Simulation summary

At the RPBE on r2SCAN+rVV10 geometries level, a shorted capacitor of polar (Pca21) Hf0.5Zr0.5O2 (001) between Ti-ended TiN(111) electrodes (8 cation planes thick, ordered alloy, rock-salt TiN strained to fit the film, abrupt single-domain model, polarization counted from cubic fluorite, with Ti in place of all the outermost cations at its top interface, at the bottom electrode) (remark: the same calculation in r2SCAN+rVV10 missed its lab check; sensitive to spin; includes any change in the interface's bonding) shows a change in the electron barrier on polarization switching (pointing away from the electrode minus toward it) of 0.38 eV.

According to r2SCAN+rVV10 with HSE06 band edges + a hydrogenic model with r2SCAN's band mass, a substitutional As dopant in t-tellurium (under the most favourable growth conditions for the dopant, Δμ_As = -0.01 eV and Δμ_Te = 0 eV relative to the elemental phases) (remark: an unsure finite-size correction; not checked against measurements) has a formation energy with Fermi level at valence band top (charge 0) of 0.70 eV.

According to PBEsol on HSE06 geometries, a Si–O defect pair (Si_Ga–O_i) in indium gallium zinc oxide (P2/m) (Ga and Zn ordered in rows, charge 0, spin 1/2, about C1 symmetry, nucleus: Ga with 5 O at 1.83 to 2.16 Å, 3.46 Å from the atom with the most spin) (remark: this charge is never the stable one) has a quadrupole coupling eQVzz/h of ⁶⁹Ga of -26.8 MHz and a net spin on the atom (in its Voronoi cell) of 0.001 electrons.

According to B2GP-PLYP-D3(BJ)//ωB97X-D3(BJ), gaseous Mo(CO)(CNMe) (name: carbonyl(methyl isocyanide)molybdenum) (remark: not checked against measurements; spin-contaminated) has an anion vertical detachment energy of 1.38 eV.

According to r2SCAN+rVV10, Al0.75Sc0.25N, layered hexagonal, buckling suppressed by constraint, Hf dopant on 12.5% and compensating V_cation on 4.17% of cation sites (stress-free, Al28Sc12Hf6N48 SQS supercell, one configuration) has a mean Bader charge of Al of 2.51 e, a mean Bader charge of Hf of 2.35 e, a mean Bader charge of Sc of 1.89 e and a mean Bader charge of N of -2.23 e.

According to LAK, YNiGe3 (Cmmm) (after r2SCAN structural relaxation, unit cell with a < c < b) has a ballistic conductance per area (across the (111) plane) of 0.392 ×10¹⁵ S/m².

At the ωB97X-D3(BJ) level, the gas-phase oxidative addition IrCp(CO) + CH4 → IrH(CH3)Cp(CO) shows a Hirshfeld charge on the Ir in the product of 0.14 e.

According to r2SCAN, the junction formed by CsCl-type RuSi(110) on bcc Mo(110) (bottom-to-top order, 11:6 surface-cell match, maximum strain 1.8%, 9° twist between close-packed rows of successive crystals) (remark: an idealized interface) has a net Bader charge per area of the lower Mo of 2.4 e/nm² and a net Bader charge per area of the upper RuSi of -2.4 e/nm².

At the RPBE level, a single phosphorus atom on the (111) face of nickel (remark: not checked against measurements) shows an adsorption energy from the free atom (negative if bound) of -4.489 eV.

At the HSE06 on r2SCAN+rVV10 geometries level, wurtzite-type AlN with scandium substituted on 50% of the cation sites (no applied stress, one quasirandom Al24Sc24N48 supercell, single-domain homogeneous reversal by way of the h-BN-type structure) shows a calculated band gap (at the transition state) of 2.4 eV.

At the r2SCAN+rVV10 level, the tetragonal polymorph of ZrO2 (P42/nmc) (epitaxially strained to the (001) plane of the polar phase at -3% biaxial strain, in its own lowest-energy orientation) shows a volume per cation site of 32.91 Å³ and a mean in-plane stress (positive if tensile) of -8.6 GPa.

According to r2SCAN on HSE06 geometries, a N–H defect pair (N_O–H_i) in quartz (silicon dioxide) (P3_221) (charge -1, spin 1/2, about C1 symmetry, nucleus: O with 2 Si at 1.60 to 1.69 Å, 2.87 Å from the atom with the most spin) (remark: this charge is never the stable one; in a test radical the isotropic part was over 25% off the all-electron value) has an isotropic ¹⁷O hyperfine coupling a of -119 MHz and an axial ¹⁷O hyperfine coupling b (A∥ = a + 2b) of -12.6 MHz.